At the Boltzmann equation in the hybrid HSE06 level, Mg1 O4 V2 (I4₁/a, #88) (temperature: 600) shows a mean relative phonon linewidth at 600 K (BTE, HSE06) of 2.05 % and a ratio of coherences' conductivity κ_C to total lattice thermal conductivity at 600 K (Boltzmann equation, HSE06) of 5.28 %.